1. elementary step SiClI2* → SiClI* + I* at the Co/Si-terminated (110) surface of CoSi2: harmonic transition-state theory on r2SCAN+rVV10//rev-vdW-DF2 (remark: the same calculation in rev-vdW-DF2 missed its lab check on barriers; the saddle has no imaginary mode on a rigid slab) log10 of the forward rate constant in s⁻¹ at 200 °C 12.1, log10 of the forward rate constant in s⁻¹ at 300 °C 12.1, log10 of the forward rate constant in s⁻¹ at 400 °C 12.2, base-10 logarithm of the per-site reverse rate constant in s⁻¹ at 300 °C and unit coverages 8.6
2. elementary step BH3* → BH2* + H* on the Rh(111) surface precovered by 2.5 Me-amd nm⁻², 1.57 nm² cell, Me-amd: N,N'-dimethylacetamidinate: harmonic transition-state theory on RPBE//rev-vdW-DF2 log10 of the forward rate constant in s⁻¹ at 200 °C 12.2, log10 of the forward rate constant in s⁻¹ at 300 °C 12.4, log10 of the forward rate constant in s⁻¹ at 400 °C 12.6, base-10 logarithm of the per-site reverse rate constant in s⁻¹ at 300 °C and unit coverages 10.0
3. reaction cyclo[C(CH2CH3)CH2CH2CHCH]* → EtCpH* + H* on Al-terminated NiAl(100), EtCpH: 1-ethylcyclopentadiene: harmonic transition-state theory on rev-vdW-DF2 (remark: this method missed its lab check on barriers; the barrier may be too low, as DFT didn't follow the whole path) log10 of the forward rate constant in s⁻¹ at 200 °C 5.3, log10 of the forward rate constant in s⁻¹ at 300 °C 6.8, log10 of the forward rate constant in s⁻¹ at 400 °C 7.8, base-10 logarithm of the per-site reverse rate constant in s⁻¹ at 300 °C and unit coverages 1.5
4. the reaction SiH4* → SiH3* + H* on Ni-terminated δ-Ni2Si(100) (axes b < a < c) precovered with 13.4 Si per nm², 1.05 nm² cell: harmonic transition-state theory on r2SCAN+rVV10//rev-vdW-DF2 (remark: the same calculation in rev-vdW-DF2 missed its lab check on clean surfaces' barriers; the surface itself rearranges) log10 of the forward rate constant in s⁻¹ at 200 °C 7.5, log10 of the forward rate constant in s⁻¹ at 300 °C 8.2, log10 of the forward rate constant in s⁻¹ at 400 °C 8.7, base-10 logarithm of the per-site reverse rate constant in s⁻¹ at 300 °C and unit coverages -6.5, log10 of the reactive sticking coefficient at 300 °C -3.2
5. *NH3 → *NH2 + *H on CO*-precovered Ru(0001), 9.8 CO* nm⁻², 1.02 nm² cell: harmonic transition-state theory on optB88-vdW//rev-vdW-DF2 (remark: the same calculation in rev-vdW-DF2 missed its lab check on clean surfaces' barriers) log10 of the forward rate constant in s⁻¹ at 200 °C -2.9, log10 of the forward rate constant in s⁻¹ at 300 °C -0.1, log10 of the forward rate constant in s⁻¹ at 400 °C 1.9, base-10 logarithm of the per-site reverse rate constant in s⁻¹ at 300 °C and unit coverages 3.0
6. reaction MoO2(acac)2* → MoO2(CH3C(O)CHC(CH2)O)(acac)* + H* on Mo(321) precovered with 9.0 NH per nm², 1.67 nm² cell, acac: acetylacetonate: harmonic transition-state theory on RPBE//rev-vdW-DF2 (remark: the layer rearranges into a higher form than its reference, and a lower one may exist; the search may have missed a lower arrangement of the layer; may be too fast, as any rise to the separated fragments isn't counted) log10 of the forward rate constant in s⁻¹ at 200 °C 9.3, log10 of the forward rate constant in s⁻¹ at 300 °C 10.0, log10 of the forward rate constant in s⁻¹ at 400 °C 10.5, log10 of the reactive sticking coefficient at 300 °C, neglecting site blocking by the layer -5.7
7. the reaction OCHCH2CO* + O* → OCCH2CO* + OH* on Ir(100): harmonic transition-state theory on RPBE//rev-vdW-DF2 log10 k_fwd (s⁻¹ per site, unit coverages) at 200 °C 5.5, log10 k_fwd (s⁻¹ per site, unit coverages) at 300 °C 6.7, log10 k_fwd (s⁻¹ per site, unit coverages) at 400 °C 7.5, base-10 logarithm of the per-site reverse rate constant in s⁻¹ at 300 °C and unit coverages 1.5
8. reaction Al(CH3CH(CH2)CH3)2(N(CH3)2)* → Al(CH3CH(CH2)CH3)2* + N(CH3)2* on Al-terminated D023-ZrAl3(110): harmonic transition-state theory on optB88-vdW//rev-vdW-DF2 (remark: the same calculation in rev-vdW-DF2 missed its lab check on barriers) log10 of the forward rate constant in s⁻¹ at 200 °C 7.0, log10 of the forward rate constant in s⁻¹ at 300 °C 8.1, log10 of the forward rate constant in s⁻¹ at 400 °C 8.8, base-10 logarithm of the per-site reverse rate constant in s⁻¹ at 300 °C and unit coverages 5.3, log10 of the reactive sticking coefficient at 300 °C 0.0
9. surface step Si3H8* → SiH3SiH2* + SiH3* on Si-terminated tetragonal MoSi2(112) with a preadsorbed N(CH3)2 coverage of 4.0 nm⁻², 1.24 nm² cell: harmonic transition-state theory on RPBE//rev-vdW-DF2 (remark: only an estimate, as no saddle converged; the reactant is unbound in this method, so this means little) log10 of the forward rate constant in s⁻¹ at 200 °C -14.7, log10 of the forward rate constant in s⁻¹ at 300 °C -10.1, log10 of the forward rate constant in s⁻¹ at 400 °C -7.0
10. surface reaction RhCl3* → RhCl2* + Cl* over MnP-structured RhSi(011), Si-terminated, axes b < a < c, with a preadsorbed I density of 8.2 per nm², 1.58 nm² cell: harmonic transition-state theory on r2SCAN+rVV10//rev-vdW-DF2 (remark: the same calculation in rev-vdW-DF2 missed its lab check on clean surfaces' barriers; the layer rearranges into a higher form than its reference, and a lower one may exist; the saddle has no imaginary mode on a rigid slab; may be too fast, as any rise to the separated fragments isn't counted) log10 of the forward rate constant in s⁻¹ at 200 °C 5.3, log10 of the forward rate constant in s⁻¹ at 300 °C 6.6, log10 of the forward rate constant in s⁻¹ at 400 °C 7.6
11. reaction Pt(Cp)* → Pt(cyclo[CCHCHCHCH])* + H* on Pt(111): harmonic transition-state theory on optB88-vdW//rev-vdW-DF2 (remark: the same calculation in rev-vdW-DF2 missed its lab check on barriers; the barrier may be too low, as DFT didn't follow the whole path) log10 of the forward rate constant in s⁻¹ at 200 °C 5.3, log10 of the forward rate constant in s⁻¹ at 300 °C 6.4, log10 of the forward rate constant in s⁻¹ at 400 °C 7.2
12. reaction Al(hfac)(CH3)* → Al(CH3)* + hfac* on Al/Cu-terminated η2-CuAl(001) (axes b < c < a), hfac: hexafluoroacetylacetonate: harmonic transition-state theory on RPBE//rev-vdW-DF2 (remark: a lower path, on which other bonds change too, may exist) log10 of the forward rate constant in s⁻¹ at 200 °C -5.1, log10 of the forward rate constant in s⁻¹ at 300 °C -1.8, log10 of the forward rate constant in s⁻¹ at 400 °C 0.6, base-10 logarithm of the per-site reverse rate constant in s⁻¹ at 300 °C and unit coverages 4.3